DFT results

When a C atom (in C4F5; bonded to 2 C, and to Co of the surface) of reacted hexafluorobutadiene (split into C4F5 (on Co and Si) and F (on Si)) on clean CoSi2(111) surface with Si–Co–Si trilayer termination (adsorption density 0.91 nm⁻²) is calculated with r²SCAN on r²SCAN+rVV10 geometries (remark: other products may be lower), the Bader effective charge of carbon in the ground state is 0.02 e, the net Bader charge of the core-ionized carbon atom, core-hole charge included is -1.16 e and the extra electrons in the adsorbate's Bader volumes with the core hole relative to the ground state (overestimate of charge transfer) is 0.80.